Task: estimate the r2SCAN result for Ni4CuLa5Sr5O20 (P1).
Answer: elongation of the equilibrium shape 1.01, flatness of the equilibrium shape 1.337, share of the equilibrium shape on its main form of face 36 %, mean surface energy of the equilibrium shape 1.13 J/m², formation energy of a 5 nm particle -2.507 eV per atom and sphericity of the equilibrium shape 0.89

Q: What does r2SCAN+rVV10 give for Mg3BaLi2 (P6/mmm)?
A: The elongation of the equilibrium shape is 1.02, the flatness of the equilibrium shape is 1, the share of the equilibrium shape on its main form of face is 27 %, the mean surface energy of the equilibrium shape is 0.62 J/m², the formation energy of a 5 nm particle is 0.102 eV per atom and the sphericity of the equilibrium shape is 0.97.

Task: estimate the r2SCAN result for GaFeMn (Pnma).
Answer: elongation of the equilibrium shape 1.11, flatness of the equilibrium shape 1.05, share of the equilibrium shape on its main form of face 22 %, mean surface energy of the equilibrium shape 1.76 J/m², formation energy of a 5 nm particle 0.020 eV per atom and sphericity of the equilibrium shape 0.96

Task: estimate the r2SCAN+rVV10 result for In2SbAs (I-42d).
Answer: elongation of the equilibrium shape 1.01, flatness of the equilibrium shape 1, share of the equilibrium shape on its main form of face 59 %, mean surface energy of the equilibrium shape 0.624 J/m², formation energy of a 5 nm particle -0.114 eV per atom and sphericity of the equilibrium shape 0.93